DFT results

PBE run on ScCuS2(11-20) (P3m1), 7.5 Å film finished: surface energy = 0.54 J/m²
HSE06@PBE run on LaTaO4 (Cmc21) finished: calculated widest gap near the Fermi level = 5.288 eV, calculated gap between filled and empty levels = 5.288 eV
PBE run on hafnium phosphide(001) (Fm-3m), 15.7 Å film finished: surface energy = 0.73 J/m²
LDA run on NbBiCl (P3m1), isolated sheet, 3 layers (remark: doubtful: the differences between the cells may be largely numerical noise or rounding) finished: density of states within about 0.2 eV of the Fermi level = 0.570 states/eV per atom